Computed values

Calculations on intermetallic NbMoCu$_6$ (#123) (cell parameters taken from NbMoAl$_6$) with HSE06 hybrid DFT yield a net moment of 0.12 μB per atom. With HSE06 hybrid DFT, we obtain for AlPtCu4 (F-43m) (on the lattice of MgPtCu4) a computed band gap of 0.00 eV. Calculations on TiSnTe$_4$ (titanium tin telluride) (#156) (-0.75% (0001) biaxial strain) with HSE06 hybrid DFT yield a density of states within about 0.2 eV of the Fermi level of 0.253 states/eV per atom. With DFT (PBEsol), we obtain for In4GaAlN6 (P3m1) an energy of formation of -0.26 eV per atom.